First-principles data

formula & space group & functional & remark & r2SCAN superconducting critical temperature from the anisotropic Eliashberg equations [K] \\
\hline
Ti6SiN4 & Cmcm & anisotropic Eliashberg theory in r2SCAN & - & 4.7 \\
TmTa2B6 & P6/mmm & anisotropic Eliashberg theory in r2SCAN & - & 0.7 \\
ZrAsTe & P4/nmm & anisotropic Eliashberg theory in r2SCAN & relaxed again to a c axis 7% longer than its try's & 0.0 \\
TaNb6Al & Pm-3 & anisotropic Eliashberg theory in r2SCAN & - & 3.4 \\
Ti4BN2 & Cmcm & anisotropic Eliashberg theory in r2SCAN & - & 0.0 \\
LaBi2 & C2/m & anisotropic Eliashberg theory in r2SCAN & - & 0.6 \\
Mo2Tc & P-3m1 & anisotropic Eliashberg theory in r2SCAN & - & 23.2 \\
ScTc2 & P63/mmc & anisotropic Eliashberg theory in r2SCAN & - & 13.0 \\
BaCa2Bi3 & P-62m & anisotropic Eliashberg theory in r2SCAN & - & 0.0 \\
Cu14GaGe & Amm2 & anisotropic Eliashberg theory in r2SCAN & - & 0.0 \\
RaHg & Cmcm & anisotropic Eliashberg theory in r2SCAN & - & 0.4 \\
TiMo2C2 & R-3m & anisotropic Eliashberg theory in r2SCAN & - & 13.4 \\